Calculated properties

We ran GFN1-xTB (tight binding) on B2PN [I-42d] and found that its computed direct band gap is 2.902 eV.
When C2As2F12N2Te4 [P21/c] (pressurized to 0.5 GPa) is calculated with r2SCAN0, the computed direct band gap is 2.964 eV.
When Al6Se5S [P3m1] ((0001) in-plane biaxial strain of -1.5%) is calculated with DD-PBE0, the computed direct band gap is 3.354 eV.
When Mg2Cd3Se3Te2 [R3m] is calculated with WC, the computed direct band gap is 0.399 eV.